DFT results

1. N at the interface of a Σ13 (510)[001] symmetric tilt bicrystal of fcc Cu, interstitial, 1.02 solute atoms per nm²: r2SCAN meta-GGA nearest-neighbor N-Cu distance (shortest) 1.92 Å, N solute Bader net charge -1.25 e, increase in normal expansion over the pure, solute-free grain boundary 0.05 Å